Calculated properties

According to r²SCAN+rVV10, a Xe atom (bonded to Zn of the surface) of reacted XeF2 (split into Xe (on Zn) and 2 × F (on Ga)) on bare amorphous InGaZnO4 (coverage 0.86 per nm²) (remark: one small patch, and a learned potential made the glass; other products may be lower) has a xenon–zinc bond distance to the surface of 3.02 angstrom and a vertical offset Δz from the highest non-H atom of the pre-adsorption surface of 0.9 angstrom.